{"formula": "Ge3Si3N8", "sg": "No. 6", "case": "-1.5% (001) biaxial strain", "xc": "DFT (LDA)", "calculated electronic band gap [eV]": 3.74}
{"formula": "In7P5As2", "sg": "C2", "case": "C2 order with 48% unlike pairs", "xc": "HSEsol", "calculated electronic band gap [eV]": 0.96}